Q: What does BEEF-vdW give for In$_{2}$Cu$_{2}$Te$_{3}$S (space group C2)?
A: The E$_{f}$ is -0.32 eV per atom.

Q: What does PBEsol give for NiPt$_{3}$Ti$_{4}$Ge$_{4}$ (space group R3m)?
A: The Debye temperature Θ$_{D}$ from the average sound velocity is 351.5 K.

Task: estimate the HSE06 result for CoWZrSi$_{2}$ (space group I-4m2) (biaxially strained by -3% in the (110) plane) (remark: doubtful; without LO-TO splitting).
Answer: ω$_{max}$(Γ) 569 cm-1

Task: estimate the r2SCAN result for Mo$_{5}$W$_{2}$Zr (space group I4/mmm).
Answer: lowest zone-center optical phonon frequency (negative if imaginary) 122.4 cm-1

Task: estimate the PBEsol result for FeVO$_{3}$ (space group R3c) (remark: doubtful).
Answer: V/N 9.6 Å³/atom

Task: estimate the PET-MAD-S 1.6 (machine-learned potential) result for Pb$_{2}$CuAs$_{3}$ (space group Cc) (biaxially strained by -1.5% in the (010) plane) (remark: without LO-TO splitting).
Answer: ω$_{max}$(Γ) 248 cm-1

Task: estimate the PBEsol result for CoY (space group P2$_{1}$/m).
Answer: V/N 19.2 Å³/atom

Q: What does LDA give for AlZn$_{2}$AgSe$_{4}$ (space group I-42m)?
A: The V/N is 22.4 Å³/atom.

Q: What does rigid-ion Morse (force field) give for magnesium metastannate (space group P2$_{1}$/m) ([010] axis strained uniaxially by -0.8%)?
A: The lowest zone-center optical phonon frequency (negative if imaginary) is 95.58 cm-1.

Task: estimate the PBEsol result for Zn$_{2}$SSe (space group R3m) (biaxially strained by +2% in the (0001) plane).
Answer: V/N 21.3 Å³/atom

Q: What does PET-OMat-S (machine-learned potential) give for Ca2ReNi2 (space group C2/m)?
A: The Debye temperature Θ$_{D}$ from the average sound velocity is 304.5 K.

Task: estimate the PET-OMAD-S (machine-learned potential) result for MoMg$_{3}$N$_{4}$ (space group Pmn2$_{1}$).
Answer: lowest zone-center optical phonon frequency (negative if imaginary) 143.9 cm-1